Calculated properties

DFT (r2SCAN) run on BiCoSe (Pmn21) finished: resistivity–mean free path product along the worst axis = 152 ×10⁻¹⁶ Ω m²
DFT (r2SCAN) run on monoclinic Ba1 Sr2 Zn2 (C2/m, #12) finished: resistivity–mean free path product along the worst axis = 37.9 ×10⁻¹⁶ Ω m²